crystal; space group; theory; elastic constant C33 [GPa]; elastic constant C44 [GPa]; Poisson's ratio (Hill average); longitudinal speed of sound in a polycrystal [km/s]; transverse speed of sound in a polycrystal [km/s]; elastic Debye temperature [K]
Ta2Nb3VN6; P-6m2; DFT-PBEsol; 665.0; 191.0; 0.252; 7.645; 4.402; 672.8